First-principles data

When Rh$_\text{Al}$ in alpha-aluminium oxide (R-3c) (charge -2, spin 1, about C3 symmetry, nucleus: O with 3 Al at 1.76 to 1.88 Å and 1 Rh at 2.13 Å, 2.13 Å from the atom with the most spin, mean of 3 alike) is calculated with DD-PBE0 on HSE06 geometries, the ¹⁷O isotropic hyperfine coupling constant is -23.6 MHz, the axial component of the ¹⁷O hyperfine tensor, (A∥ − A$_{iso}$)/2 is -4.68 MHz, the nuclear quadrupole coupling constant of ¹⁷O is 2.07 MHz and the integrated spin magnetization in the atom's Voronoi volume is 0.051 electrons.

We ran DD-PBE0 on HSE06 geometries on Tc$_\text{Zr}$ in baddeleyite (zirconium oxide) (charge +2, spin 1/2, about C1 symmetry, nucleus: O with 1 Tc at 1.81 Å and 2 Zr at 2.27 to 2.28 Å, 1.81 Å from the atom with the most spin) and found that its ¹⁷O isotropic hyperfine coupling constant is 0.87 MHz, its axial component of the ¹⁷O hyperfine tensor, (A∥ − A$_{iso}$)/2 is -12.7 MHz, its nuclear quadrupole coupling constant of ¹⁷O is 5.21 MHz and its integrated spin magnetization in the atom's Voronoi volume is 0.034 electrons.

When C on O's site next to Nb on Hf's site in monoclinic HfO2 (P21/c) (charge 0, spin 1/2, on the O site with 4 Hf at a mean 2.20 Å, about C1 symmetry, nucleus: O with 3 Hf at 2.12 to 2.26 Å and 1 Nb at 2.30 Å, 2.61 Å from the atom with the most spin) is calculated with DD-PBE0 on HSE06 geometries (remark: this charge is never the stable one), the ¹⁷O isotropic hyperfine coupling constant is -15.8 MHz, the axial component of the ¹⁷O hyperfine tensor, (A∥ − A$_{iso}$)/2 is -4.80 MHz, the nuclear quadrupole coupling constant of ¹⁷O is -1.50 MHz and the integrated spin magnetization in the atom's Voronoi volume is 0.030 electrons.

We ran r2SCAN on HSE06 geometries on Fe on La's site in hexagonal La2O3 (P-3m1) (charge +3, spin 2, about C1 symmetry, nucleus: O with 1 Fe at 1.71 Å and 3 La at 2.47 to 2.50 Å, 1.71 Å from the atom with the most spin) (remark: this charge is never the stable one; a lower, rearranged state exists; in a test radical the isotropic part was over 25% off the all-electron value) and found that its ¹⁷O isotropic hyperfine coupling constant is -5.56 MHz and its axial component of the ¹⁷O hyperfine tensor, (A∥ − A$_{iso}$)/2 is 5.47 MHz.

When N on O's site next to O on N's site in Si2N2O (Cmc21) (charge -1, spin 1/2, about C1 symmetry, nucleus: O with 2 Si at 1.61 to 1.63 Å, 1.61 Å from the atom with the most spin) is calculated with HSE06 (remark: this charge is never the stable one), the ¹⁷O isotropic hyperfine coupling constant is -36.1 MHz, the axial component of the ¹⁷O hyperfine tensor, (A∥ − A$_{iso}$)/2 is -14.6 MHz, the nuclear quadrupole coupling constant of ¹⁷O is -4.55 MHz, the asymmetry parameter of the electric-field-gradient (EFG) tensor is 0.46, the integrated spin magnetization in the atom's Voronoi volume is 0.087 electrons and the s contribution to the site's PAW-sphere spin magnetisation is 0.004 electrons.

We ran r2SCAN on HSE06 geometries on Al on Ga's site next to Fe on Ga's site in beta-Ga2O3 (C2/m) (charge 0, spin 5/2, on the Ga site with 6 O at a mean 2.00 Å and the Ga site with 6 O at a mean 2.00 Å, about C1 symmetry, nucleus: O with 2 Ga at 1.83 Å and 1 Fe at 1.96 Å, 1.96 Å from the atom with the most spin) (remark: in a test radical the isotropic part was over 25% off the all-electron value) and found that its ¹⁷O isotropic hyperfine coupling constant is -18.1 MHz and its axial component of the ¹⁷O hyperfine tensor, (A∥ − A$_{iso}$)/2 is -1.85 MHz.

When La on Hf's site next to Ta on Hf's site in HfZrO4 (Pc) (polar orthorhombic phase, Hf and Zr in alternate (001) planes, charge +1, spin 1/2, about C1 symmetry, nucleus: O with 1 O at 2.08 Å, 2 Hf at 2.21 to 2.25 Å and 2 Zr at 2.22 to 2.33 Å, 2.08 Å from the atom with the most spin) is calculated with DD-PBE0 on HSE06 geometries (remark: a lower, rearranged state exists), the ¹⁷O isotropic hyperfine coupling constant is -65.6 MHz, the axial component of the ¹⁷O hyperfine tensor, (A∥ − A$_{iso}$)/2 is -65.6 MHz, the nuclear quadrupole coupling constant of ¹⁷O is -6.28 MHz and the integrated spin magnetization in the atom's Voronoi volume is 0.400 electrons.

We ran HSE06 on Rh on Zn's site in wurtzite ZnO (P63mc) (charge +1, spin 1, about C3v symmetry, nucleus: O with 3 Zn at 1.97 to 2.01 Å and 1 Rh at 2.04 Å, 2.04 Å from the atom with the most spin, mean of 3 alike) and found that its ¹⁷O isotropic hyperfine coupling constant is -27.9 MHz, its axial component of the ¹⁷O hyperfine tensor, (A∥ − A$_{iso}$)/2 is -7.15 MHz, its nuclear quadrupole coupling constant of ¹⁷O is 2.63 MHz, its asymmetry parameter of the electric-field-gradient (EFG) tensor is 0.79, its integrated spin magnetization in the atom's Voronoi volume is 0.172 electrons and its s contribution to the site's PAW-sphere spin magnetisation is 0.007 electrons.

When Si$_\text{Ge}$–Ga$_\text{Ge}$ in rutile germanium oxide (charge +1, spin 1, about Cs symmetry, nucleus: O with 1 Si at 1.85 Å, 1 Ge at 2.07 Å and 1 Ga at 2.10 Å, 3.09 Å from the atom with the most spin) is calculated with PBEsol on HSE06 geometries (remark: not a gapped ground state in this method), the ¹⁷O isotropic hyperfine coupling constant is -10.1 MHz, the axial component of the ¹⁷O hyperfine tensor, (A∥ − A$_{iso}$)/2 is -34.5 MHz, the nuclear quadrupole coupling constant of ¹⁷O is -3.15 MHz and the integrated spin magnetization in the atom's Voronoi volume is 0.459 electrons.

When F$_\text{O}$–F$_\text{O}$ in zirconium orthosilicate (I4$_{1}$/amd) (charge +1, spin 1/2, about C2 symmetry, nucleus: O with 1 Si at 1.63 Å and 2 Zr at 2.13 to 2.26 Å, 4.35 Å from the atom with the most spin, mean of 2 alike) is calculated with DD-PBE0 on HSE06 geometries (remark: this charge is never the stable one), the ¹⁷O isotropic hyperfine coupling constant is -1.28 MHz, the axial component of the ¹⁷O hyperfine tensor, (A∥ − A$_{iso}$)/2 is -0.17 MHz, the nuclear quadrupole coupling constant of ¹⁷O is -2.75 MHz and the integrated spin magnetization in the atom's Voronoi volume is 0.001 electrons.

When V$_\text{O}$–Mg$_\text{Ti}$ in rutile (titania) (charge +1, spin 1/2, about C1 symmetry, nucleus: O with 3 Ti at 1.93 to 2.14 Å, 2.58 Å from the atom with the most spin) is calculated with r2SCAN on HSE06 geometries (remark: this charge is never the stable one; in a test radical the isotropic part was over 25% off the all-electron value), the ¹⁷O isotropic hyperfine coupling constant is -14.3 MHz and the axial component of the ¹⁷O hyperfine tensor, (A∥ − A$_{iso}$)/2 is -12.1 MHz.

When K$_\text{i}$–C$_\text{Si}$ in alpha-quartz silicon dioxide (charge 0, spin 1/2, about C1 symmetry, nucleus: O with 1 C at 1.37 Å, 1 Si at 1.64 Å and 1 K at 2.48 Å, 1.37 Å from the atom with the most spin) is calculated with DD-PBE0 on HSE06 geometries, the ¹⁷O isotropic hyperfine coupling constant is -13.7 MHz, the axial component of the ¹⁷O hyperfine tensor, (A∥ − A$_{iso}$)/2 is -16.3 MHz, the nuclear quadrupole coupling constant of ¹⁷O is -9.37 MHz and the integrated spin magnetization in the atom's Voronoi volume is 0.082 electrons.

We ran DD-PBE0 on HSE06 geometries on Ni on Y's site in cubic Y2O3 (Ia-3) (charge 0, spin 1/2, on the Y site with 6 O at a mean 2.28 Å, about Ci symmetry, nucleus: O with 1 Ni at 2.00 Å and 3 Y at 2.34 to 2.35 Å, 2.0 Å from the atom with the most spin, mean of 2 alike) and found that its ¹⁷O isotropic hyperfine coupling constant is -2.97 MHz, its axial component of the ¹⁷O hyperfine tensor, (A∥ − A$_{iso}$)/2 is 9.25 MHz, its nuclear quadrupole coupling constant of ¹⁷O is -6.12 MHz and its integrated spin magnetization in the atom's Voronoi volume is -0.068 electrons.

We ran DD-PBE0 on HSE06 geometries on B on Mg's site next to F on O's site in MgO (Fm-3m) (charge -1, spin 1/2, about Cs symmetry, nucleus: O with 6 Mg at 2.09 to 2.13 Å, 3.02 Å from the atom with the most spin, mean of 2 alike) and found that its ¹⁷O isotropic hyperfine coupling constant is -15.4 MHz, its axial component of the ¹⁷O hyperfine tensor, (A∥ − A$_{iso}$)/2 is -1.66 MHz, its nuclear quadrupole coupling constant of ¹⁷O is 0.36 MHz and its integrated spin magnetization in the atom's Voronoi volume is 0.012 electrons.

When C$_\text{O}$ in c-indium sesquioxide (charge +3, spin 1/2, about C1 symmetry, nucleus: O with 4 In at 2.16 to 2.24 Å, 3.35 Å from the atom with the most spin) is calculated with PBEsol on HSE06 geometries (remark: this charge is never the stable one), the ¹⁷O isotropic hyperfine coupling constant is -44.4 MHz, the axial component of the ¹⁷O hyperfine tensor, (A∥ − A$_{iso}$)/2 is -5.70 MHz, the nuclear quadrupole coupling constant of ¹⁷O is 1.49 MHz and the integrated spin magnetization in the atom's Voronoi volume is 0.049 electrons.

We ran HSE06 on Si$_\text{Ga}$–O$_\text{As}$ in gallium(III) arsenide (charge +1, spin 1/2, about C1 symmetry, nucleus: O with 1 Si at 1.62 Å and 1 Ga at 1.98 Å, part of the defect, 3.08 Å from the atom with the most spin) (remark: this charge is never the stable one) and found that its ¹⁷O isotropic hyperfine coupling constant is -87.8 MHz, its axial component of the ¹⁷O hyperfine tensor, (A∥ − A$_{iso}$)/2 is -4.47 MHz, its nuclear quadrupole coupling constant of ¹⁷O is -5.84 MHz, its asymmetry parameter of the electric-field-gradient (EFG) tensor is 0.34, its integrated spin magnetization in the atom's Voronoi volume is 0.074 electrons and its s contribution to the site's PAW-sphere spin magnetisation is 0.010 electrons.

We ran HSE06 on P on Si's site next to a vacancy of Si in HfSiO4 (I41/amd) (charge 0, spin 1/2, about C1 symmetry, nucleus: O with 2 Hf at 1.94 to 1.97 Å, 2.5 Å from the atom with the most spin) and found that its ¹⁷O isotropic hyperfine coupling constant is -18.0 MHz, its axial component of the ¹⁷O hyperfine tensor, (A∥ − A$_{iso}$)/2 is -5.40 MHz, its integrated spin magnetization in the atom's Voronoi volume is 0.030 electrons, its s contribution to the site's PAW-sphere spin magnetisation is 0.002 electrons and its l = 1 component of the spin population in the atom's PAW sphere is 0.026 electrons.

When Ga on Sn's site next to In on Sn's site in rutile SnO2 (P42/mnm) (charge -1, spin 1/2, about Cs symmetry, nucleus: O with 1 Ga at 2.13 Å, 1 Sn at 2.16 Å and 1 In at 2.28 Å, with the most spin) is calculated with PBEsol on HSE06 geometries, the ¹⁷O isotropic hyperfine coupling constant is -20.4 MHz, the axial component of the ¹⁷O hyperfine tensor, (A∥ − A$_{iso}$)/2 is -78.9 MHz, the nuclear quadrupole coupling constant of ¹⁷O is -5.25 MHz and the integrated spin magnetization in the atom's Voronoi volume is 0.553 electrons.

We ran PBEsol on HSE06 geometries on Hg$_\text{Ti}$ in antiferrodistortive strontium titanium oxide (charge -1, spin 1/2, about C1 symmetry, nucleus: O with 1 Ti at 1.78 Å, 1 Hg at 2.24 Å and 3 Sr at 2.47 to 2.99 Å, 2.24 Å from the atom with the most spin) (remark: this charge is never the stable one; some of the distortion may be the host's own) and found that its ¹⁷O isotropic hyperfine coupling constant is 4.56 MHz, its axial component of the ¹⁷O hyperfine tensor, (A∥ − A$_{iso}$)/2 is 0.17 MHz, its nuclear quadrupole coupling constant of ¹⁷O is -1.48 MHz and its integrated spin magnetization in the atom's Voronoi volume is -0.004 electrons.